Crystal; System; Functional; Remark; Axial hyperfine parameter b of ⁹¹Zr (defined by A∥ = a + 2b) [MHz]
monoclinic ZrO₂; Cl dopant on an O site complexed with a Sr dopant on a Zr site, charge -2, spin 1/2, on the O site with 3 Zr at a mean 2.09 Å, about C1 symmetry, nucleus: Zr with 7 O at 2.06 to 2.30 Å, 3.09 Å from the atom with the most spin; DD-PBE0 on HSE06 geometries; "hardly checked against measurements for such a metal; the orbital term is left out, and may be large; the isotropic part lacks core polarization"; -7.50